BaCu4Al2 [I4/mcm]
functional: r²SCAN
product of resistivity and electron mean free path along the least favourable axis: 18.6 ×10⁻¹⁶ Ω m²

Sc5CdZn4 [P4/mmm]
functional: r²SCAN
CIE 1976 lightness: 75
CIE 1976 a* coordinate: 0.00
b* value: 3
chroma in the CIE L*a*b* colour space: 3